Calculations on GdSbO₃ (Pnma) with r²SCAN yield a ρ of 7.06 g/cm³, an E_compound − E_competing phases of 221 meV atom⁻¹ and a cohesive energy E_c of 5.45 eV per atom.
With r²SCAN, we obtain for Ni₂Pd₅Cu₄Au (Pmma) a formation energy from the elements of -0.1 eV per atom.
With r²SCAN, we obtain for PbW₂O₆ (P4/mmm) (nonmagnetic calculation) a formation energy from the elements of -2.0 eV per atom.
Calculations on antimony trisulfide (Pmmn) (nonmagnetic calculation) with r²SCAN+rVV10 yield a ρ of 4.31 g/cm³ and a cohesive energy E_c of 3.22 eV per atom. In experiments on Sb2S3 (Pnma), the cohesive energy is 3.12 eV per atom (heats of formation). In experiments on Sb2S3 (stibnite, Pnma), the density is 4.63 g/cm³ (calculated from X-ray cell).
With r²SCAN+U, we obtain for KSr2Ti2OsO9 (P4mm) a formation energy from the elements of -2.8 eV per atom.
Calculations on Ni2InSb3 (P2) with r²SCAN+rVV10 yield a magnetic moment of 0.0 Bohr magnetons per atom.
Calculations on CoInSn₂ (Immm) with r²SCAN yield a ρ of 7.90 g/cm³, an E_compound − E_competing phases of 108 meV atom⁻¹, a cohesive energy E_c of 3.31 eV per atom and a N(E_F) of 0.53 per eV per atom.
Calculations on BaCuTeF (P4/nmm) with r²SCAN yield a magnetic moment of 0.0 Bohr magnetons per atom.